First-principles data

intermetallic BaPtCd2 (#63), r²SCAN meta-GGA geometry, axes labelled b, c, a from longest to shortest / r²SCAN + Boltzmann transport with a constant relaxation time (remark: this method missed its lab check on Hall coefficients for a constant mean free path; a component's sign depends on the scattering that is assumed; so anisotropic that a polycrystal's value can lie far from the mean) / ordinary weak-field Hall coefficient at 295 K (negative if electron-like) (field along a): 4.15 ×10⁻¹⁰ m³/C / ordinary weak-field Hall coefficient at 295 K (negative if electron-like) (field along b): 3.13 ×10⁻¹⁰ m³/C / ordinary weak-field Hall coefficient at 295 K (negative if electron-like) (field along c): -0.431 ×10⁻¹⁰ m³/C / ordinary weak-field Hall coefficient at 295 K (negative if electron-like) (averaged over directions): 2.29 ×10⁻¹⁰ m³/C
gas-phase DEA reaction AlFI2 + e⁻ → AlI2⁻ + F / ωB97M-V//ωB97X-D3(BJ) (remark: not checked against measurements) / thermochemical threshold energy at 0 K: 3.70 eV
gas-phase reaction Ti(OMe)3(SMe) → Ti(OMe)3 + SMe / CCSD(T)//PBE0-D3(BJ) (remark: not checked against measurements) / bond dissociation enthalpy at 298 K: 284.1 kJ/mol
S at the Cu(111)/TiN(111) coincidence interface with Ti-terminated TiN, solute coverage 1 atom per 0.66 nm², 4:3 coincidence cell, 30° rotation, TiN strained -2.4% and -2.4% / RPBE (remark: not checked against measurements; an idealized interface, with no sites tried inside the TiN) / segregation energy from a substitutional site in bulk Cu (negative if bound) (most stable site): -1.15 eV